Simulation summary

- ordered GaP0.5Sb0.5 [R3m], +2.4% biaxial strain in the (0001) plane: revPBE0+SOC mean atomic volume 26 Å^3/atom
- RbIBr2 [P6_3/mmc]: BEEF-vdW (remark: doubtful: it relaxed to a cell whose proportions differ from the given one's by over 8%) single-crystal elastic constant C44 -0.78 GPa
- SiSSe [Cmmm]: r2SCAN+D3(BJ) mean atomic volume 25 Å^3/atom
- GaScIn2N4 [Cm], -1% biaxial strain in the (100) plane: HSE06 calculated bandgap energy 2.3 eV
- ScInS2 [R-3m]: r2SCAN calculated bandgap energy 0.6 eV
- ordered AlSb0.5As0.5 [P-4m2], 4 + 4 superlattice: PET-OMat-S (machine-learned potential) formation energy -0.3 eV atom⁻¹
- LaWO4 [Cmmm], on the lattice of ScWO4: PBEsol+SOC DOS within ~0.2 eV of EF 0.291 states/eV per atom
- Zr3SSe5 [P3m1], -1% biaxial strain in the (0001) plane: PET-OMat-S+D3(BJ) (machine-learned potential) (remark: without LO-TO splitting) highest Γ-point phonon frequency 325 cm^-1